Computed values

DFT-PBEsol run on TaNiTe2 in Pmna, neutral tantalum self-interstitial, 32-atom cell, chemical potentials of the pure elements (remark: doubtful: it includes the strain energy of another functional's geometry) finished: formation enthalpy = 2.34 eV
DFT-PBEsol run on HfTi5N6 in P4/mmm, neutral N vacancy (site 3 of 4), 48-atom cell, from the pure elements finished: formation enthalpy = 2.85 eV
HSE06+D3(BJ) run on orthorhombic copper germanate, bismuth substituting for germanium, Bi doping level: 12.5% (remark: not the ground state) finished: calculated gap between the highest occupied and lowest unoccupied levels = 1.383 eV, net spin magnetisation per cell = 6.997 μB, largest local magnetic moment (spin contribution) = 0.755 μB
HSE06+D3 run on Zr3SSe5 in P31m, two-dimensional structure, layer count 1 finished: electron affinity = 5.00 eV
v2-sregTM run on Ti2Mo6Al in C2/m finished: mean density of states in a window of roughly ±0.2 eV centred on E_F = 0.802 states/eV per atom
DFT-PBEsol run on NbWIr6 in P-6m2, manganese substituting for tungsten, 1 in every 6 substituted finished: substitutional energy = 1.12 eV
DFT (r2SCAN) run on MgNiSn2 in Cmmm finished: cell volume per atom = 21.1 Å³/atom
DFT (r2SCAN) run on FeIrO4 in I41md, neutral vacancy on the iridium sublattice, supercell of 24 atoms finished: mean density of states in a window of roughly ±0.4 eV centred on E_F = 0.339 states/eV per atom, spin polarization near E_F = 15.18 %, net spin magnetisation per cell = 0.980 μB, largest local magnetic moment (spin contribution) = 2.198 μB
DFT-PBEsol run on In2BiS in Fddd finished: mean density of states in a window of roughly ±0.4 eV centred on E_F = 0.313 states/eV per atom
DD-RSH-CAM run on Zn8SeTe7 in Cm finished: calculated widest gap in the density of states around E_F = 2.210 eV, calculated gap between the highest occupied and lowest unoccupied levels = 2.210 eV
hybrid DFT (HSE06) run on AuCuIn4 in P4/mmm, (101) surface, 3.7 Å film finished: calculated energy band gap = 0.00 eV
DFT (r2SCAN) run on CdIn2SiAs4 in I-42m finished: m_e* = 0.04 mₑ
hybrid DFT (HSE06) run on Si2Se, sulfur substituting for selenium in a sheet, 1 in every 16 substituted finished: substitutional energy = -0.20 eV
DSH run on CdHg4Zn3S8 in P3m1, Mg substituting for Zn (site 3 of 3), 1 in 9 finished: calculated widest gap in the density of states around E_F = 1.444 eV, calculated gap between the highest occupied and lowest unoccupied levels = 1.444 eV
DFT (r2SCAN) run on CaPdMnGe2(100) slab in I-4m2, 6.2 Å thick film finished: surface formation energy = 1.24 J/m2
r2SCAN+SOC run on IrRh in Pmmn, (010) surface, 11.4 Å film finished: surface formation energy = 2.89 J/m2
DFT-PBEsol run on IrCo2Al3 in P4/mmm, neutral aluminum antisite on the cobalt site, supercell of 24 atoms finished: mean density of states in a window of roughly ±0.4 eV centred on E_F = 0.401 states/eV per atom, spin polarization near E_F = 5.94 %, net spin magnetisation per cell = 1.263 μB, largest local magnetic moment (spin contribution) = 0.363 μB
DFT (LDA) run on Ni8AgCu3Sn4 in P4/mmm, Sb substituting for Sn (next to 4 Ag, 2 Cu and 8 Ni), 1 in 8 (remark: doubtful: it includes the strain energy of another functional's geometry) finished: substitutional energy = 0.13 eV
r2SCAN+rVV10 run on Fe2CoPt2Ni3 in P4mm, neutral nickel antisite on the platinum site, 32-atom cell, chemical potentials of the pure elements (remark: doubtful: it includes the strain energy of another functional's geometry) finished: formation enthalpy = 0.23 eV
HLE17 run on MgVO3 in Cmcm finished: largest local magnetic moment (spin contribution) = 1.108 μB
hybrid DFT (HSE06) run on Pt3Cu5 in R-3m, neutral platinum antisite on the copper site (site 1 of 3), 32-atom simulation cell, Cu-rich chemical potentials (remark: doubtful: it includes the strain energy of another functional's geometry) finished: formation enthalpy = 0.58 eV
DFT-PBEsol run on scheelite calcium tungstate(101) slab, 4.7 Å thick film finished: electron affinity = 2.30 eV
MACE-MPA-0 (machine-learned potential) run on Y2Ir3AuSi4 in C222, neutral silicon antisite on the gold site, 40-atom cell, chemical potentials of the pure elements finished: formation enthalpy = 0.51 eV
DFT (r2SCAN) run on TaNb4VC3 in P3m1, boron substituting for carbon (next to 3 Nb and 3 V), 1 in every 12 substituted finished: mean density of states in a window of roughly ±0.4 eV centred on E_F = 0.449 states/eV per atom